* Bi2Sb2STe5 [C2/m]: MACE-MPA-0+D3(BJ) (machine-learned potential) bulk modulus B 34 GPa
* SnZr₃ [Fm3̄m, No. 225], under uniaxial strain of +4.5% in the [111] direction, other dimensions fixed: SevenNet-0 (machine-learned potential) E(ε) − E(0) 18.39 meV per atom, uniaxial stress (tension positive) 5.441 GPa
* Ca₂MnO₈Ti₂ [C2/m, No. 12], biaxially strained by -1% in the (001) plane: GGA-PBEsol (remark: without LO-TO splitting) highest optical phonon frequency at Γ 683 1/cm
* NbO₄Zr [R3̄m, No. 166]: LDA (remark: doubtful: it includes the strain energy of another functional's geometry) enthalpy of formation -3.27 eV/atom